Computed values

| Crystal | Space group | Theory | Computed Eg [eV] |
|---|---|---|---|
| Ba2 H2 Se1 | I4/mmm | DFT (LDA) | 2.1 |